Computed values

DD-PBE0 on HSE06 geometries predicts that the Ge-Sc pair (GeAl–ScAl) in wurtzite AlN (P63mc) (charge 0, spin 1/2, about C1 symmetry, nucleus: Al with 4 N at 1.88 to 1.89 Å, 3.17 Å from the atom with the most spin) (remark: this charge is never the stable one; the isotropic part lacks core polarization) has an isotropic hyperfine parameter a for ²⁷Al of 32.1 MHz and a ²⁷Al anisotropic hyperfine constant b (A∥ = a + 2b) of 2.06 MHz.
HSE06 gives the C-La pair (CO–LaAl) in α-Al2O3 (charge +1, spin 1/2, about C1 symmetry, nucleus: Al with 4 O at 1.75 to 2.14 Å and 1 C at 1.94 Å, 1.94 Å from the atom with the most spin) (remark: this charge is never the stable one; the isotropic part lacks core polarization) an isotropic hyperfine parameter a for ²⁷Al of 84.0 MHz and a ²⁷Al anisotropic hyperfine constant b (A∥ = a + 2b) of 8.24 MHz.